## β-Ga2O3 in C2/m, Si at the Ga position, tetrahedral Ga site, +1 charge state, free-carrier scattering neglected, directionally averaged
r²SCAN + T-matrix and Boltzmann transport results
remark: this method missed its lab check on dopants that give free carriers; the defect's scattering is probably a little low
n_defect for a 10% reduction in κL at 300 K: 8.2e+19 cm^-3

## gas-phase reaction SnH3(SiH3) → SnH2 + SiH4
transition-state theory on ωB97M-V//PBE0-D3(BJ) results
remark: not checked against measurements
log10(k∞/s⁻¹) at 200 °C: -2.7
log10(k∞/s⁻¹) at 300 °C: 0.1
log10(k∞/s⁻¹) at 400 °C: 2.0

## gas-phase dissociative electron attachment e⁻ + TeMeBr → TeBr + CH3⁻
B2GP-PLYP-D3(BJ)//ωB97X-D3(BJ) results
remark: not checked against measurements
thermochemical threshold Eth(0 K): 2.18 eV

## reaction Ir(Me-amd)* → Ir* + Me-amd* on Al/Ir-terminated IrAl(110), Me-amd: N,N'-dimethylacetamidinate
harmonic transition-state theory on r²SCAN+rVV10//rev-vdW-DF2 results
remark: the same calculation in rev-vdW-DF2 missed its lab check on barriers
log₁₀ of the forward rate constant kf (s⁻¹) at 200 °C: 6.9
log₁₀ of the forward rate constant kf (s⁻¹) at 300 °C: 7.6
log₁₀ of the forward rate constant kf (s⁻¹) at 400 °C: 8.1
log10 of the reverse rate constant in s⁻¹ at 300 °C, per site at unit coverages: 10.5

## low-density a-InGaZnO4 (ρ = 4.75 g/cm³), O atom (bonded to 1 In, 1 Ga and 2 Zn at 1.87 to 2.26 Å), melt-quench model no. 8, without defects
r2SCAN results
remark: such values missed their lab check; a learned potential made the glass
nuclear quadrupole coupling constant C_Q of ¹⁷O: -4.11 MHz
ηQ: 0.66

## pair of neutral Ca and Mn atoms in vacuum, different orbitals for different spins, lowest state found
scalar-relativistic r²SCAN results
net unpaired electron count at an internuclear distance of 0.2 Å: 1
net unpaired electron count at an internuclear distance of 0.25 Å: 1
net unpaired electron count at an internuclear distance of 0.3 Å: 1
net unpaired electron count at an internuclear distance of 0.35 Å: 1
net unpaired electron count at an internuclear distance of 0.4 Å: 1
net unpaired electron count at an internuclear distance of 0.45 Å: 1

## reaction Co(iPr-amd)2* → Co(CH3CH(CH2)NC(CH3)NCH(CH3)CH3)(iPr-amd)* + H* on Co(0001), iPr-amd: N,N'-diisopropylacetamidinate
harmonic transition-state theory on optB88-vdW//rev-vdW-DF2 results
remark: the same calculation in rev-vdW-DF2 missed its lab check on barriers
log₁₀ of the forward rate constant kf (s⁻¹) at 200 °C: 1.1
log₁₀ of the forward rate constant kf (s⁻¹) at 300 °C: 2.8
log₁₀ of the forward rate constant kf (s⁻¹) at 400 °C: 4.0
log10 of the reverse rate constant in s⁻¹ at 300 °C, per site at unit coverages: 0.3
base-10 logarithm of the reactive sticking coefficient at 300 °C: 0.0

## Br substituting for S in free-standing monolayer GaS
r²SCAN+rVV10+SOC results
remark: such values missed their lab check
(1+/0) CTL above the VBM: 1.87 eV
(1+/0) CTL below the CBM: 0.93 eV
charge-state transition energy E(+1/0) on the absolute vacuum scale: -4.62 eV
(0/1-) CTL above the VBM: 2.09 eV
(0/1-) CTL below the CBM: 0.71 eV
charge-state transition energy E(0/-1) on the absolute vacuum scale: -4.40 eV

## pseudomorphic V on Mg(0001)
r²SCAN+rVV10 results
remark: this method missed its lab check on wetting
formation energy per atom of monolayer 1 relative to the unstrained bulk metal (negative = wetting): 1.58 eV
film growth energy per atom for monolayer 2, referenced to the relaxed bulk metal: 0.09 eV
film growth energy per atom for monolayer 3, referenced to the relaxed bulk metal: 0.56 eV
surface energy change Δγ at 1 ML, with the film metal referenced to its bulk: 2.89 J m-2
mean adatom binding energy in the first ML, gas-phase atom reference (positive = bound): 3.33 eV
energy per atom to bury the first monolayer beneath the top substrate layer: -0.41 eV

## bixbyite In2O3 in Ia-3, O vacancy defect, charge +1, spin 1/2, about C1 symmetry, nucleus: In with 6 O at 2.17 to 2.28 Å, 3.36 Å from the atom with the most spin
DD-PBE0 on HSE06 geometries results
remark: probably depends on the cell's size
quadrupolar coupling constant CQ of ¹¹⁵In: 174 MHz
Voronoi atomic spin population ρ: 0.007 electrons

## a-In–Ga–Zn–O with cation ratio In:Ga:Zn = 1:1:2, O atom (bonded to 3 Ga; to 1 In and 3 Ga without the defect; 3.42 Å from the defect) at interstitial H (charge -1; as H on metal; nearest metals Zn at 1.7 Å, Zn at 1.7 Å, Ga at 2.5 Å, Zn at 3.0 Å and Ga at 3.2 Å)
HSE06 on r²SCAN geometries results
remark: such values missed their lab check; a learned potential made the glass; usually not the lowest form at this charge
nuclear quadrupole coupling constant C_Q of ¹⁷O: -3.64 MHz

## adsorbate-free Cu(111), C atom (in C3H7Cl2Si; bonded to 3 H and C) of reacted Si(nPr)Cl3 (split into C3H7Cl2Si (on Cu) and Cl (on Cu)), adsorbate coverage of 1.14 per nm²
PBEsol ΔSCF on r²SCAN+rVV10 geometries results
remark: its lab check passed, but had no case like this; other products may be lower; the hole is probably overscreened in this small cell; a charge-transfer final state, so the main line may lie higher
Fermi-referenced C 1s XPS binding energy calibrated to a single measured peak: 284.46 eV